HgPbTe2 (R3m), two-dimensional structure, number of layers: 1 by HSE06@PBE (remark: doubtful) -> electron affinity 4.5 eV
GeO2 (C2), Ga_Ge (site 2 of 3), substitution level 1/8 by DFT-PBE -> theoretical maximum bandgap in the neighbourhood of the Fermi energy 3.326 eV, theoretical HOMO-LUMO gap 0.000 eV [lab value: undoped GeO2 (rutile, P42/mnm): band gap = 4.68 eV]